First-principles data

Compound; Symmetry; System; Theory; Remark; Result
Bi3InSe6; Cm; point defect Ge_Bi (site 1 of 3), on 1 of 9 sublattice sites; HSE06+D3(BJ); doubtful: it includes the strain energy of another functional's geometry; energy of substitution 0.9 eV
WCo4NiSi9; R3m; neutral Co vacancy (site 1 of 4), 45-atom cell, from the pure elements; PET-OMat-S (machine-learned potential); -; ΔEf 2.2 eV
Ge3Se4; C2/m; (010) surface, 9.3 Å film; DFT (PBEsol); -; surface energy γ 0.4 J m-2
IrPd7; Fm-3m; point defect V_Ir×, 32-atom simulation cell; MS-B86bl; -; density of states within about 0.4 eV of the Fermi energy 1.606 states/eV per atom
Ga2SiTe; I-42d; point defect As_Si, on 1 of 8 sublattice sites; DFT (LDA); doubtful: it includes the strain energy of another functional's geometry; energy of substitution -0.1 eV
CsRbCaCl4; I4mm; -; DFT (r2SCAN); -; cell volume per atom 35 Å3/atom
Sc4BBr3Cl2; P-1; -; DFT (r2SCAN); -; "unit cell dimension a 3.645 Å; b-axis lattice constant 7.622 Å; lattice parameter c 8.559 Å"
Sr2Pt4Ga3Bi; C222; point defect Zn_Ga (4-fold site), on 1 of 9 sublattice sites; DFT (r2SCAN); -; density of states within about 0.4 eV of the Fermi energy 0.421 states/eV per atom
(110) La8Ag2Al surface; C2/m; film thickness 9.8 Å; DFT (r2SCAN); -; surface energy γ 0.9 J m-2
FePd5; -; (010)-oriented film, about 11 Å thick, with nickel in place of the outermost palladium; DFT (r2SCAN); -; WF 4.5 eV
Cr2CO; Cmcm; -; DFT (r2SCAN); doubtful: the cells may be in different spin or electronic states, so their differences needn't come from the stated change; total magnetic moment per atom 1.4 μB/atom
Al3In9P2Sb10; Cm; -; DFT (PBEsol); -; mixing energy relative to In6PSb5 and Al6PSb5 in the Pmm2 structure 1.993 meV per atom